| Compound | Space group | Case | Method | Remark | Activation energy for C-vacancy-mediated diffusion at equilibrium under W-rich conditions, referenced to the most stable site [eV] | Equilibrium activation energy Q for diffusion via C vacancies in the C-rich limit, measured from its lowest-energy site [eV] |
|---|---|---|---|---|---|---|
| tungsten monocarbide (WC) | P6̄m2 | dissolved Au, element-rich limits at μi = μi(pure element) or where a vacancy formation energy reaches zero, other compounds neglected | r²SCAN | this method missed its lab check; this route is in doubt | 9.36 | 10.74 |